DFT results

rock-salt zinc(II) oxide in Fm-3m, (001) slab, film thickness 10.7 Å by PBEsol → conduction band minimum below the vacuum level 4.37 eV [experimental value: ZnO (P63mc): electron affinity 4.2 eV (approximate value)]
SnGeN2 in Ima2, (010) surface, 3.9 Å film by HSE06 → conduction band minimum below the vacuum level 3.67 eV
aluminum nitride (AlN) in F-43m, (110) slab, film thickness 4.6 Å by LDA → conduction band minimum below the vacuum level 3.76 eV [experimental value: AlN (wurtzite, P63mc): electron affinity 1.9 eV (298 K)]
GaInSSe in R3m, sheet, 2 monolayers by PBE0 (remark: doubtful) → conduction band minimum below the vacuum level 3.38 eV
2H-silicon carbide in P6_3mc, (10-10) slab, hydrogen-terminated film, 10.7 Å thick by PBEsol+D3 → conduction band minimum below the vacuum level 2.34 eV
2H-WSSe, sheet, 2 monolayers by MS2 (remark: doubtful) → conduction band minimum below the vacuum level 3.35 eV
SnSiO4 in P-42_1m, (100) slab, film thickness 6.8 Å by PBEsol → conduction band minimum below the vacuum level 5.43 eV
KInTe2 in I4/mcm, (101) surface, 11.1 Å film by PBEsol → conduction band minimum below the vacuum level 3.55 eV
In3AsSb2 in I-4m2, (100) surface, 4.6 Å film by HSE03 → conduction band minimum below the vacuum level 3.80 eV
4H-tin(IV) sulfide, sheet, 4 monolayers by PBE+D3(BJ) (remark: doubtful) → conduction band minimum below the vacuum level 5.33 eV [experimental value: SnS2 (P-3m1): electron affinity 4.2 eV]
SnSi2C3 in Imm2, (100) slab, film thickness 9.7 Å by LDA → conduction band minimum below the vacuum level 5.10 eV
zinc-blende gallium(III) phosphide, (110) slab, film thickness 5.8 Å by LDA → conduction band minimum below the vacuum level 5.20 eV [experimental value: electron affinity 3.45 eV (single crystal, (110) face, cleaved surface, approximate preliminary value, photoemission)]